Calculated properties

## lone Nb ad-atom on Al(111)
PBEsol results
remark: the same calculation in r2SCAN+rVV10 missed its lab check on barriers; functionals disagree on its spin
minimum activation energy for surface diffusion by hopping: 0.113 eV
E_a (exchange mechanism, adatom with surface atom): 0.479 eV

## single W adatom on Mo(110) with 0.25 ML Pd substituted into the top layer
PBEsol results
remark: not checked against measurements; the added element's arrangement is assumed
minimum activation energy for surface diffusion by hopping: 1.315 eV
E_a (exchange mechanism, adatom with surface atom): 0.925 eV

## a single W adatom on Rh(111) under 1.5% of biaxial tension
r²SCAN+rVV10 results
remark: not checked against measurements; the slab's magnetism may be an artefact
minimum activation energy for surface diffusion by hopping: 0.472 eV

## single sulfur adatom supported on monolayer ZrS2 in the 1T phase
rev-vdW-DF2 results
remark: the same calculation in r2SCAN+rVV10 missed its lab check on barriers
minimum activation energy for surface diffusion by hopping: 0.552 eV

## lone Nb ad-atom on Ru(10-10)
PBEsol results
remark: the same calculation in r2SCAN+rVV10 missed its lab check on barriers; the search for paths was incomplete
minimum activation energy for surface diffusion by hopping: 0.247 eV
activation energy for adatom hopping in the second easiest direction: 1.239 eV

## single Co adatom on Cu(111) with 0.25 ML Pb substituted into the top layer
RPBE results
remark: not checked against measurements; the added element's arrangement is assumed
minimum activation energy for surface diffusion by hopping: 0.563 eV
E_a (exchange mechanism, adatom with surface atom): 0.864 eV

## lone P ad-atom on Ti(0001)
r²SCAN+rVV10 results
remark: this method missed its lab check on barriers
minimum activation energy for surface diffusion by hopping: 0.250 eV

## isolated tungsten adatom on the (111) surface of silver subjected to 3% tensile biaxial strain
RPBE results
remark: not checked against measurements
minimum activation energy for surface diffusion by hopping: 0.018 eV